the reaction Ir(cod)(Cp)* + O* → Ir(cyclo[CH2CH2CHCHCH2CHCHCH])(Cp)* + OH* on Ir(100), cod: 1,5-cyclooctadiene
functional: harmonic transition-state theory on r²SCAN+rVV10//rev-vdW-DF2
remark: the same calculation in rev-vdW-DF2 missed its lab check on barriers
log10 of the forward reaction rate per site in s⁻¹ at unit coverages and 200 °C: -3.2
log10 of the forward reaction rate per site in s⁻¹ at unit coverages and 300 °C: -0.4
log10 of the forward reaction rate per site in s⁻¹ at unit coverages and 400 °C: 1.5

the reaction SiH4* → SiH3* + H* on Ni/Si-terminated NiSi(111) precovered with 6.9 Cl per nm², 1.16 nm² cell
functional: harmonic transition-state theory on r²SCAN+rVV10//rev-vdW-DF2
remark: the same calculation in rev-vdW-DF2 missed its lab check on clean surfaces' barriers
lg(k_fwd/s⁻¹) at 200 °C: 9.1
lg(k_fwd/s⁻¹) at 300 °C: 9.7
lg(k_fwd/s⁻¹) at 400 °C: 10.1

reaction Al(N(CH3)2)(hfac)* → Al(hfac)* + N(CH3)2* on Al/Cu-terminated θ-CuAl2(101), hfac: hexafluoroacetylacetonate
functional: harmonic transition-state theory on optB88-vdW//rev-vdW-DF2
remark: the same calculation in rev-vdW-DF2 missed its lab check on barriers
lg(k_fwd/s⁻¹) at 200 °C: 2.6
lg(k_fwd/s⁻¹) at 300 °C: 4.6
lg(k_fwd/s⁻¹) at 400 °C: 5.9
log10 of the reverse rate constant in s⁻¹ at 300 °C, per site at unit coverages: 10.2

SiH₂OC(CF₃)(CHC(CF₃)(O))* → SiHOC(CF₃)(CHC(CF₃)(O))* + H* on Rh(100)
functional: harmonic transition-state theory on RPBE//rev-vdW-DF2
remark: the saddle is mainly another motion than the bond's breaking; further bonds break past the saddle
lg(k_fwd/s⁻¹) at 200 °C: 12.4
lg(k_fwd/s⁻¹) at 300 °C: 12.4
lg(k_fwd/s⁻¹) at 400 °C: 12.4
log10 of the reverse rate constant in s⁻¹ at 300 °C, per site at unit coverages: 4.2

reaction Ru(dmpd)2* → Ru(CH3C(CH2)CHC(CH2)CH2)(dmpd)* + H* on Ru(10-15) precovered with 5.9 O per nm², 1.69 nm² cell, dmpd: 2,4-dimethylpentadienyl
functional: harmonic transition-state theory on r²SCAN+rVV10//rev-vdW-DF2
remark: the same calculation in rev-vdW-DF2 missed its lab check on clean surfaces' barriers; the layer rearranges into a higher form than its reference, and a lower one may exist; the search may have missed a lower arrangement of the layer; may be too fast, as any rise to the separated fragments isn't counted
lg(k_fwd/s⁻¹) at 200 °C: 7.9
lg(k_fwd/s⁻¹) at 300 °C: 8.7
lg(k_fwd/s⁻¹) at 400 °C: 9.3
log10 of the reactive sticking probability at 300 °C, assuming no blocking by the layer: 0.0

the reaction Mo(C6H6)* + O* → Mo* + cyclo[CH(O)CHCHCHCHCH]* on Mo(321)
functional: harmonic transition-state theory on rev-vdW-DF2
remark: this method missed its lab check on barriers; an adsorbate's ring lies on the surface, and has nearly left its metal; the barrier may be far too high, as the path may not begin at the reactant's lowest pose; the path's real top is probably higher; only an estimate, as no saddle converged
log10 of the forward reaction rate per site in s⁻¹ at unit coverages and 200 °C: -14.4
log10 of the forward reaction rate per site in s⁻¹ at unit coverages and 300 °C: -9.5
log10 of the forward reaction rate per site in s⁻¹ at unit coverages and 400 °C: -6.1

the reaction Ti(CH3)Cl3* → TiCl3* + CH3* on Si-terminated C54-TiSi2(111) precovered with 5.9 I per nm², 1.36 nm² cell
functional: harmonic transition-state theory on optB88-vdW//rev-vdW-DF2
remark: the same calculation in rev-vdW-DF2 missed its lab check on clean surfaces' barriers; an adsorbed state may be short-lived; the layer has a lower arrangement that the search missed; only an estimate, as no saddle converged; may be too fast, as any rise to the separated fragments isn't counted
lg(k_fwd/s⁻¹) at 200 °C: 5.5
lg(k_fwd/s⁻¹) at 300 °C: 6.5
lg(k_fwd/s⁻¹) at 400 °C: 7.2

HCHO(ads) → HCO(ads) + H(ads) on HfSi(210) (Si termination, b < c < a setting)
functional: harmonic transition-state theory on r²SCAN+rVV10//rev-vdW-DF2
remark: the same calculation in rev-vdW-DF2 missed its lab check on barriers
lg(k_fwd/s⁻¹) at 200 °C: 5.5
lg(k_fwd/s⁻¹) at 300 °C: 6.9
lg(k_fwd/s⁻¹) at 400 °C: 7.9
log10 of the reverse rate constant in s⁻¹ at 300 °C, per site at unit coverages: 8.0
log10 of the fraction of gas-phase collisions with the surface that lead to reaction at 300 °C: 0.0